Simulation summary

* [Mn(NH$_3$)(OH)(H$_2$O)$_4$]2+ in water, octahedral, quintet: B3LYP-D4/C-PCM with 12 explicit outer waters (remark: a structure keeps a stray imaginary mode) mean Mn–N(ammine) distance 2.065 Å, average Mn–OH bond length 1.851 Å, d$_{avg}$(Mn–OH₂) 2.120 Å, count of donated hydrogen bonds to outer-sphere water 8, number of H-bonds accepted by the solute from the outer waters 4
* [Mn(NH$_3$)$_6$]2+ in water, octahedral, sextet: B3LYP-D4/C-PCM with 12 explicit outer waters mean Mn–N(ammine) distance 2.300 Å, count of donated hydrogen bonds to outer-sphere water 5, number of H-bonds accepted by the solute from the outer waters 0.00
* [Mn(NH$_3$)$_3$(OH)(H$_2$O)]+ in aqueous media, trigonal bipyramidal, sextet: B3LYP-D4/C-PCM with 12 explicit outer waters mean Mn–N(ammine) distance 2.229 Å, average Mn–OH bond length 2.052 Å, d$_{avg}$(Mn–OH₂) 2.299 Å, count of donated hydrogen bonds to outer-sphere water 6, number of H-bonds accepted by the solute from the outer waters 3
* [Mn(NH$_3$)$_5$(H$_2$O)]2+ in water, octahedral, sextet: B3LYP-D4/C-PCM with 12 explicit outer waters mean Mn–N(ammine) distance 2.286 Å, d$_{avg}$(Mn–OH₂) 2.330 Å, count of donated hydrogen bonds to outer-sphere water 6, number of H-bonds accepted by the solute from the outer waters 1